DFT results

DFT-r2SCAN gives YHg2 (space group P6/mmm) a rigidity modulus of 34 GPa and a Young's modulus of 89 GPa.

DFT-r2SCAN gives Cu2AlBS4 (space group I-4) a rigidity modulus of 50 GPa and a Young's modulus of 129 GPa.

DFT-r2SCAN gives Sc2Hf5NbN8 (space group P-3m1) a rigidity modulus of 190 GPa and a Young's modulus of 461 GPa.

DFT-r2SCAN predicts that Bi3Pd3O11 (space group Pn-3) has a rigidity modulus of 67 GPa and a Young's modulus of 175 GPa.

r2SCAN+rVV10 predicts that CdZn3As2Cl2 (space group Pmc21) has a rigidity modulus of 15 GPa and a Young's modulus of 41 GPa.

DFT-r2SCAN gives BiSc(BO3)2 (space group R-3) a rigidity modulus of 64 GPa and a Young's modulus of 168 GPa.

DFT-r2SCAN predicts that TiTa2C2 (space group C2/c) has a rigidity modulus of 105 GPa and a Young's modulus of 275 GPa.

DFT-r2SCAN predicts that Th2Tc2CoNiSi4 (space group Ibam) has a rigidity modulus of 72 GPa and a Young's modulus of 188 GPa.

DFT-r2SCAN gives FeNiSi4 (space group P4/mmm) a rigidity modulus of 104 GPa and a Young's modulus of 259 GPa.

r2SCAN+rVV10 gives Li29MgZnO(CN2)15(NH2) (space group P1) a rigidity modulus of 14 GPa and a Young's modulus of 39 GPa.

DFT-r2SCAN predicts that RaHfN2 (space group P4/nmm) has a rigidity modulus of 42 GPa and a Young's modulus of 111 GPa.

DFT-r2SCAN predicts that Ir9Zn5GaSi3 (space group P4mm) has a rigidity modulus of 87 GPa and a Young's modulus of 233 GPa.

DFT-r2SCAN gives Cr3C6Te4 (space group P-3m1) a rigidity modulus of 30 GPa and a Young's modulus of 75 GPa.

r2SCAN+rVV10 gives Ba3Sr2Sn4O13 (space group P4/mmm) a rigidity modulus of 92 GPa and a Young's modulus of 229 GPa.

r2SCAN+rVV10 predicts that PtSiS (space group Pca21) has a rigidity modulus of 93 GPa and a Young's modulus of 233 GPa.

DFT-r2SCAN predicts that Co3GaB (space group Pm-3m) has a rigidity modulus of 101 GPa and a Young's modulus of 259 GPa.

r2SCAN+rVV10 gives BaIrSb2 (space group Cmcm) a rigidity modulus of 35 GPa and a Young's modulus of 91 GPa.

DFT-r2SCAN gives Ba4ZrW2O12 (space group R-3m) a rigidity modulus of 45 GPa and a Young's modulus of 117 GPa.

DFT-r2SCAN predicts that alpha-silver(II) sulfate (space group C2/c) has a rigidity modulus of 21 GPa and a Young's modulus of 52 GPa.

DFT-r2SCAN gives Li2MgPd2 (space group R-3m) a rigidity modulus of 20 GPa and a Young's modulus of 56 GPa.

r2SCAN+rVV10 gives CsY3Te4 (space group R3m) a rigidity modulus of 23 GPa and a Young's modulus of 58 GPa.

DFT-r2SCAN gives AuTaNb2O8 (space group C2/c) a rigidity modulus of 27 GPa and a Young's modulus of 69 GPa.

DFT-r2SCAN predicts that GaAlO3 (space group R3c) has a rigidity modulus of 132 GPa and a Young's modulus of 336 GPa.

r2SCAN+U+rVV10 predicts that Co3Mn4O14 (space group R3) has a rigidity modulus of 49 GPa and a Young's modulus of 123 GPa.